DFT-r2SCAN predicts that Ga solute atom in the Σ7 (321)/[-111] symmetric tilt GB in face-centred cubic Al (replacing Al at the most compressed boundary site, coverage of one solute atom per 1.19 nm²) (remark: this method missed its lab check) has an impurity segregation energy with respect to the substitutional position in bulk Al (negative = attractive) of -0.01 eV.